Simulation summary

crystal	case	method	remark	result
bare W(110) slab	reaction [C4H9S]* + MoO2(acac)2 → acac* + [C4H9S]MoO2(acac) (MoO2(acac)2 = bis(acetylacetonato)dioxomolybdenum) at a full inhibitor layer of butanethiol (bound by BuSH → C4H9S* + ½ H2; 6.1 per nm²), 1.48 nm² surface unit cell, gas-phase pressure of 10 Pa	transition-state theory on r2SCAN+rVV10	not checked against measurements; from a constrained structure, not a true saddle; its electronic state is in doubt; with estimated vibrations	log10(ν / s⁻¹) of the reaction out of the adsorbed state at 250 °C 8.8; log10 k_fwd (k_fwd in s⁻¹, adsorbed reactant) at 250 °C -61.1
bare Cu(111) slab	reaction [C2H2N3]* + Ru(EtCp)2 → EtCp* + [C2H2N3]Ru(EtCp)* (Ru(EtCp)2 = bis(ethylcyclopentadienyl)ruthenium) at a full inhibitor layer of 1,2,4-triazole (bound by triazole → C2H2N3* + ½ H2; 5.4 per nm²), 1.48 nm² surface unit cell, gas-phase pressure of 10 Pa	transition-state theory on rev-vdW-DF2//r2SCAN+rVV10	not checked against measurements; from a constrained structure, not a true saddle; its electronic state is in doubt; with estimated vibrations	log10 k_fwd (k_fwd in s⁻¹, adsorbed reactant) at 250 °C -26.7
bare TiN(100)	reaction SiMe2(C2H4CF3)(NMe2) → C7H15F3NSi* + H* (by C-H scission, with the H going to the surface's N; SiMe2(C2H4CF3)(NMe2) = (dimethylamino)dimethyl(3,3,3-trifluoropropyl)silane), 1.16 nm² cell	optB88-vdW//r2SCAN+rVV10	r2SCAN+rVV10 missed its lab check on barriers; crowded by its periodic images	reaction barrier from the adsorbed state 1.16 eV; energy of the transition state with respect to the separated reactants -0.22 eV
(2×2) oxygen-covered Ru(0001) surface (¼ ML in threefold hcp sites)	reaction HfCl4 → HfCl3* + Cl* at a full inhibitor layer of (dimethylamino)trimethylsilane (bound by SiMe3(NMe2) → SiC3H9* + C2H6N*; 1.1 per nm²), less one molecule per cell,, in-plane cell area 1.76 nm²	r2SCAN+rVV10	-	Bader charge on the reacting Ru atom in the transition state 0.27 e; Bader charge on the reacting O atom in the transition state -1.12 e; Bader charge on the reacting Hf atom in the transition state 2.34 e; Bader charge on the reacting Cl atom in the transition state -0.54 e